MgTaPd6 [P4/mmm] by BLYP -> calculated band gap 0.00 eV
calcium indium zinc silicide (CaInZnSi<sub>2</sub>) [I-4m2, no. 119] by HISS -> volume 21.0 Å³/atom
lanthanum indium germanide (La<sub>6</sub>InGe<sub>2</sub>) [P-62m, no. 189], on the lattice of La6InSn2 by r2SCAN+SOC -> density of states within about 0.2 eV of the Fermi level 1.064 states/eV per atom
cesium potassium uranium bromide (CsKUBr<sub>6</sub>) [F-43m, no. 216] by HSE03 (remark: doubtful) -> calculated band gap 0.00 eV